Simulation summary

According to DFT-HSE06, delafossite LaCuO2 in R-3m has a calculated Eg of 3.87 eV.

According to DFT-HSE06, Mg3ZnIn8S16 in Pm has a calculated Eg of 1.99 eV.

At the DFT-r2SCAN level, TiNi14Si in C2/m shows a calculated Eg of 0.00 eV.

According to G0W0 with spin-orbit coupling, BiNaKRbTe3 in No. 198 has a calculated Eg of 2.35 eV.

According to DFT-r2SCAN, CaMgGe in Pnma has a calculated Eg of 0.20 eV.

According to DFT-HSE06, AlZn2CuSe4 in No. 121 has a calculated Eg of 2.19 eV.

According to DFT-r2SCAN, RuSn in P213 has a calculated Eg of 0.09 eV.

According to DFT-r2SCAN, GaCsSe2 in No. 119 has a calculated Eg of 1.42 eV.